Formula, Case, Theory, Remark, ΔE vs. O(ads) [eV]
interstitial oxygen just below the ruthenium (0001) surface, "weakest-bound of 9 O_ads per cell (15.7 nm⁻²) taken to its lowest-energy site with depth between 2.15 and 4.3 Å, the rest remaining O_ads", r2SCAN+rVV10 on rescaled rev-vdW-DF2 geometries, the same calculation in rev-vdW-DF2 missed its lab check on pure metals, 2.85
interstitial O atom beneath the IrSi(011) surface with Si termination, "b < a < c, O adlayer at 10.2 nm⁻² (8/cell), most weakly held adatom, most stable site in the 2.15–4.3 Å depth range, coadsorbed atoms left on the surface", rev-vdW-DF2, "this method missed its lab check on pure metals; the layer reconstructs the surface, and other reconstructions may be lower", 3.02
interstitial oxygen just below the tungsten (110) surface, "least tightly bound of 6 adsorbed O per cell (10.5 per nm²), incorporated at its most favorable site up to 2.15 Å into the slab, with the others kept on the surface", BEEF-vdW on rescaled rev-vdW-DF2 geometries, the same calculation in rev-vdW-DF2 missed its lab check on pure metals, 3.79